DFT results

With DFT-PBEsol, we obtain for AgCu5 in #123 (+1.5% uniaxial strain along [110]) an electronic density of states near the Fermi level (within about 0.2 eV) of 0.302 states/eV per atom, a strain energy Es of 0.839 meV atom⁻¹ and an axial stress under uniaxial loading (tensile positive) of 1.196 GPa.

With DFT-r2SCAN, we obtain for AgPt5 in #12 an electronic density of states near the Fermi level (within about 0.2 eV) of 1.160 states/eV per atom.